Computed values

Q: What does RPBE//r²SCAN+rVV10 give for the removal of one surface atom as NH3(g) on initially clean β-Si3N4(10-10) surface after adsorption of 6.8 HBr molecules per nm² (periodic surface cell, 1.32 nm² in area) (remark: not checked against measurements; a rebuilt layer, which a real surface needn't reach; an upper bound)?
A: The ΔE_removal at the most favorable site found, with any ligands drawn from the surface is 4.55 eV.

Q: What does rev-vdW-DF2//r²SCAN+rVV10 give for the removal of one surface atom as SiCl2(g) on silicon (111) surface, initially bare with a (2×2) adatom and rest-atom structure, with 5.2 × 10¹⁴ Cl atoms/cm² adsorbed (periodic surface cell, 1.53 nm² in area) (remark: not checked against measurements; a rebuilt layer, which a real surface needn't reach; an upper bound)?
A: The ΔE_removal at the most favorable site found, with any ligands drawn from the surface is 3.17 eV.

Q: What does HSE06//r²SCAN+rVV10 give for the removal of one surface atom as TiCl4(g) on initially clean anatase TiO2(001) after substitution of 5.5 O atoms per nm², each by 2 Cl (periodic surface cell, 1.28 nm² in area) (remark: not checked against measurements; a rebuilt layer, which a real surface needn't reach; an upper bound; the starting surface has a lower form)?
A: The ΔE_removal at the most favorable site found, with any ligands drawn from the surface is -0.51 eV.

Q: What does HSE06//r²SCAN+rVV10 give for the removal of one surface atom as GeH2(g) on Ge(111)-H surface with 3.2 nm⁻² of additional adsorbed H on top of one H per top Ge atom (periodic surface cell, 1.25 nm² in area) (remark: not checked against measurements; a rebuilt layer, which a real surface needn't reach; an upper bound)?
A: The ΔE_removal at the most favorable site found, with any ligands drawn from the surface is 2.15 eV.

Q: What does RPBE//r²SCAN+rVV10 give for the removal of one surface atom as H2O(g) on rearranged form of bare monoclinic HfO2(001), after adsorbing 8.5 HBr per nm² (1.05 nm² cell) (remark: not checked against measurements; a rebuilt layer, which a real surface needn't reach; an upper bound)?
A: The ΔE_removal at the most favorable site found, with any ligands drawn from the surface is 0.18 eV.

Q: What does RPBE//r²SCAN+rVV10 give for the removal of one surface atom as H2O(g) on hydroxylated monoclinic ZrO2(001), with 7.5 bridging OH per nm², after adsorbing 1.9 HCl per nm² (1.07 nm² cell) (remark: not checked against measurements; an upper bound)?
A: The ΔE_removal at the most favorable site found, with any ligands drawn from the surface is 0.51 eV.

Task: estimate the rev-vdW-DF2//r²SCAN+rVV10 result for the removal of one surface atom as GaF3(g) on initially bare GaN(10-10), after replacing 1.0 N per nm² by 3 F each (0.99 nm² cell) (remark: not checked against measurements; an upper bound).
Answer: ΔE_removal at the most favorable site found, with any ligands drawn from the surface 5.80 eV

Q: What does r²SCAN+rVV10 give for the removal of one surface atom as GaF2(g) on GaAs(110) surface carrying 8.9 adsorbed fluorine atoms per nm², with no adsorbates beforehand (periodic surface cell, 1.35 nm² in area) (remark: not checked against measurements; a rebuilt layer, which a real surface needn't reach; an upper bound)?
A: The ΔE_removal at the most favorable site found, with any ligands drawn from the surface is 3.97 eV.